First-principles data

Q: What does r²SCAN+U give for BaNi₃(CO₃)₄ [R32, #155]?
A: The density of states effective mass for electrons is 5.8 m0, the conduction-band effective DOS at 300 K is 3.5e+20 per cm³, the CB1–CB2 separation within the CBM spin channel is 0.15 eV, the hole effective mass mh* is 3.2 m0, the valence band DOS mass is 3.1 m0 and the effective density of states in the valence band at 300 K is 1.4e+20 per cm³.

Task: estimate the r2SCAN meta-GGA result for Sc5Ru6Al [Immm].
Answer: interband ε2 at 0.5 eV 156, interband ε2 at 0.75 eV 61, interband ε2 at 1 eV 26, interband ε2 at 1.25 eV 13, interband ε2 at 1.5 eV 8.5 and interband ε2 at 2 eV 6.2

Q: What does r²SCAN shifted to the HSE06 gap give for NaCa₃OsO₆ [R3̄c, #167]?
A: The ordinary-ray index of refraction at a wavelength of 589 nm is 2.21 and the refractive index for 589 nm light polarised parallel to the c-axis is 2.18.

Task: estimate the r2SCAN meta-GGA result for CaYNb₂O₇ [Imma, #74].
Answer: calcium electric field gradient (Vzz) -6.96 ×10²¹ V/m², η of the EFG at Ca 0.18, absolute value of eQV_zz/h at the calcium nucleus 6.86 MHz, highest zero-field quadrupole resonance frequency of the Ca nuclei 1.47 MHz, yttrium electric field gradient (Vzz) -15.8 ×10²¹ V/m² and η of the EFG at Y 0.18

Q: What does r2SCAN meta-GGA give for Sc₃Zr₃FeSb₂ [P6̄2m, #189]?
A: The plasma frequency ωp is 2.12 eV, the rms electron group velocity at EF is 2.38 ×10⁵ m/s, the ρ0 × λ is 28.6 ×10⁻¹⁶ Ω m², the minimum plasma energy ħω_p is 1.57 eV, the largest principal plasma frequency is 2.93 eV and the resistivity–mean free path product along the best axis is 16.6 ×10⁻¹⁶ Ω m².

Task: estimate the r2SCAN meta-GGA result for Sr₃Al₄O₉ [P1̄, #2].
Answer: electron effective mass at 24° from the b axis 0.43 m0, CB effective mass me* at 35° from the a* direction 0.45 m0 and electron effective mass at 35° from the a axis 0.47 m0

Q: What does r²SCAN+U give for SrCrSn₂F₈ [Pmmm, #47]?
A: The volume is 15.4 Å³ per atom.

Q: What does r2SCAN meta-GGA give for LaNiIrSnP [P4/nmm, #129]?
A: The P 3p projected DOS at the Fermi level (states/eV per P atom) is 0.21.

Task: estimate the r2SCAN meta-GGA result for ThSi2-type yttrium disilicide.
Answer: reflectivity for light of wavelength 450 nm 55 %, reflectivity for light of wavelength 550 nm 64 %, reflectivity for light of wavelength 633 nm 66 % and reflectivity for light of wavelength 650 nm 67 %

Q: What does r2SCAN meta-GGA give for La₂Pd₄GaAs₃ [P4̄m2, #115]?
A: The reflectivity for light of wavelength 450 nm is 41 %, the reflectivity for light of wavelength 550 nm is 45 %, the reflectivity for light of wavelength 633 nm is 44 % and the reflectivity for light of wavelength 650 nm is 47 %.

Q: What does r2SCAN meta-GGA give for FeNi₃ [Pmmm, #47]?
A: The d ln μ/d ln V of the magnetic moment μ is 0.52 and the bulk modulus of elasticity is 208 GPa.

Q: What does r2SCAN meta-GGA give for Na₂HoWO₄(PO₄) [Ibca, #73]?
A: The mean Na Bader volume is 9.8 Å^3, the mean Ho Bader volume is 12.2 Å^3, the mean W Bader volume is 11.7 Å^3, the mean P Bader volume is 2.7 Å^3 and the mean O Bader volume is 17.2 Å^3.

Task: estimate the r2SCAN meta-GGA result for Mg₂NbRh₅B₂ [P4/mbm, #127].
Answer: g(EF) 0.35 per eV per atom

Task: estimate the HSE06 hybrid DFT result for Ca2W3O8 [Cm].
Answer: computed minimum direct band gap 2.29 eV and computed band-gap energy (incl. SOC) 1.96 eV

Task: estimate the r²SCAN+rVV10 result for Sr₄Rh₂CuZn [P6̄m2, #187].
Answer: interband ε2 at 0.5 eV 68, interband ε2 at 0.75 eV 28, interband ε2 at 1 eV 18, interband ε2 at 1.25 eV 13, interband ε2 at 1.5 eV 9.9 and interband ε2 at 2 eV 12

Task: estimate the r2SCAN meta-GGA result for ZrNbC2 [P4/mmm].
Answer: ρλ product along the least favorable axis 11.2 ×10⁻¹⁶ Ω m²

Task: estimate the r2SCAN meta-GGA result for TiNb₂Pt [Ama2, #40].
Answer: real relative permittivity (n² − k²) at 633 nm -7.8 and imaginary dielectric function ε2(633 nm) 37

Task: estimate the r2SCAN meta-GGA result for La₂Pd₃Zn₄Al [P4̄m2, #115].
Answer: absorption cross section per unit volume of a small sphere in water from 400 to 700 nm 24 μm²/μm³ and absorption cross section per unit volume of a small sphere in water from 700 to 1350 nm 4.4 μm²/μm³

Task: estimate the r²SCAN+rVV10 shifted to the HSE06 gap result for AuAt [C2/m, #12].
Answer: n (λ = 589 nm, E at 15° to c) 3.00, refractive index at 589 nm for light polarized at 24° to a 3.24 and refractive index along the b axis at 589 nm 3.48

Task: estimate the r2SCAN meta-GGA result for Li2MgZnAs2 [P-4m2].
Answer: splitting of the top two valence bands 0.00 eV

Q: What does r2SCAN meta-GGA give for Ti5Ru6Sn [Immm]?
A: The shear modulus is 119 GPa, the E-modulus is 305 GPa, the Poisson ratio (ν) is 0.28, the density is 9.05 g/cm³, the bulk modulus of elasticity is 228 GPa and the elastic anisotropy (universal index) is 0.15.

Task: estimate the r²SCAN+U shifted to the HSE06 gap result for CrZrF₆ [I4/mmm, #139].
Answer: direct-transition absorption onset at α = 1 × 10⁴ cm⁻¹ 5.62 eV, computed absorption onset energy minus bandgap 1.81 eV, direct-transition absorption onset at α = 10 × 10⁴ cm⁻¹ 5.65 eV, direct absorption coefficient at 589 nm 0.00 per μm and photovoltaic efficiency limit of a 0.5 μm film from direct optical transitions 0.0 %

Q: What does r2SCAN meta-GGA give for Cu₂InTeS₂ [Cc, #9]?
A: The shear modulus is 20.9 GPa, the E-modulus is 56.9 GPa, the Poisson ratio (ν) is 0.36, the density is 5.36 g/cm³, the bulk modulus of elasticity is 68.0 GPa and the elastic anisotropy (universal index) is 1.2.

Q: What does r2SCAN meta-GGA give for TiO(SeO4) [C2/c]?
A: The convex hull distance ΔE_hull is 19 meV atom⁻¹, the cohesive energy (E_coh) is 4.81 eV/atom and the density is 3.73 g/cm³.

Task: estimate the r2SCAN meta-GGA result for TlCa2TaO6 [R3].
Answer: computed direct band gap with SOC 3.14 eV

Task: estimate the r2SCAN meta-GGA result for Sc₅AuGa₂ [I4/mcm, #140].
Answer: CIELAB lightness 74, CIE 1976 a* coordinate 7, CIE 1976 b* coordinate 11 and CIE 1976 a,b chroma 13

Q: What does r2SCAN meta-GGA give for Pd2Cu3Zn [C2/m]?
A: The computed energy band gap is 0.00 eV.

Task: estimate the r²SCAN+rVV10 result for Rb2MoSe3 [C2/m].
Answer: computed minimum direct band gap 0.50 eV

Q: What does HSE06 hybrid DFT give for Sr10N5BrCl4 [R-3m]?
A: The computed band-gap energy (incl. SOC) is 2.92 eV.

Q: What does r2SCAN meta-GGA give for Sc₂Zn₅Al [Amm2, #38]?
A: The CIELAB lightness is 81, the CIE 1976 a* coordinate is 3, the CIE 1976 b* coordinate is 4 and the CIE 1976 a,b chroma is 5.

Q: What does r2SCAN meta-GGA give for Ni₃PtGa₂ [Cmmm, #65]?
A: The g(EF) is 0.44 per eV per atom.

Task: estimate the r²SCAN+rVV10 result for KScGeCl₆ [P3̄1c, #163].
Answer: Sc–Cl nearest-neighbor distance 2.49 Å, Ge–Cl nearest-neighbor distance 2.65 Å and K–Cl nearest-neighbor distance 3.08 Å